Compound	System	Theory	Remark	Barrier height from the adsorbed reactant to the transition state [eV]
the reaction Al(CH3)3* → Al(CH3)2* + CH3* on Al-terminated θ-CuAl2(001) precovered with 4.1 CH3 per nm²	1.46 nm² cell	r2SCAN+rVV10//rev-vdW-DF2	the same calculation in rev-vdW-DF2 missed its lab check on clean surfaces' barriers; the surface itself rearranges; the saddle has no imaginary mode on a rigid slab	0.09
dissociation of adsorbed SiHF2 into SiF2* and H* on Si-terminated NiSi2(111)	-	RPBE//rev-vdW-DF2	-	0.93
the reaction CH3C(O)2CHC(CH2)O* → CH3C(O)2CHC(CH)O* + H* on Mo(110)	-	RPBE//rev-vdW-DF2	-	0.77
CH2CHCH2NC* dissociation to CH2CHCHNC* + H* on Ni-terminated δ-Ni2Si(100) (cell axes ordered b < a < c)	-	optB88-vdW//rev-vdW-DF2	the same calculation in rev-vdW-DF2 missed its lab check	0.98
dissociation step SiBrCH3(a) → CH3(a) + SiBr(a) on the Si-terminated C49-TiSi2(021) slab (bulk cell with a < c < b)	-	r2SCAN+rVV10//rev-vdW-DF2	the same calculation in rev-vdW-DF2 missed its lab check	1.33
the reaction CHNH* → CH* + NH* on Al/Co-terminated CoAl(110)	-	RPBE//rev-vdW-DF2	-	0.97
decomposition of surface-bound CH3C(C)CH to surface-bound CH3C(C)C and hydrogen adatom on Rh(111)	-	optB88-vdW//rev-vdW-DF2	the same calculation in rev-vdW-DF2 missed its lab check	0.81
decomposition of adsorbed CCHCHC(C)C to adsorbed CCHCHCC and adsorbed atomic carbon on the Ru(10-15) surface	-	r2SCAN+rVV10//rev-vdW-DF2	the same calculation in rev-vdW-DF2 missed its lab check	1.12